First-principles data

compound, case, method, remark, result
"hydroxylated hexagonal La2O3(0001), with 10.0 OH per nm²", "reaction O-AlMe(OiPr)* + H2O → O-Al(OH)(OiPr)* + CH4 (co-reactant's ligand exchange; following O-H* + AlMe2(OiPr) → O-AlMe(OiPr)* + CH4; the grafted Al is bonded to one O and one OH of the surface), 1.20 nm² cell", HSE06-D3(BJ)//r2SCAN+rVV10, r2SCAN+rVV10 missed its lab check on barriers, Ea (relative to the adsorbed state) 1.22 eV; apparent barrier referenced to separated reactants 0.46 eV; reverse activation energy from the adsorbed products 2.19 eV
amorphous oxide with a metal composition of In:Ga:Zn = 1:3:2, "Zn atom (bonded to 4 O; 3.55 Å from the defect) at interstitial H (charge -1; as a hydroxyl; nearest metals Ga at 2.4 Å, Zn at 2.5 Å, In at 2.6 Å, Zn at 2.8 Å and Zn at 2.8 Å)", HSE06 on r2SCAN geometries, "such values missed their lab check; a learned potential made the glass; metals trap two of the electrons, and in HSE06 such forms are almost never as stable as charge +1", ⁶⁷Zn quadrupolar coupling constant C_Q 18.8 MHz